compound	space group	functional	ΔHf [eV atom⁻¹]
SrRh2Ge2	#139	r²SCAN	-0.85
Ba2Au2Al6Si3	I4mm	r²SCAN	-0.44
AcPaNi2Si2	#164	r²SCAN	-0.70
Na3In3RhO8	#166	r²SCAN	-1.67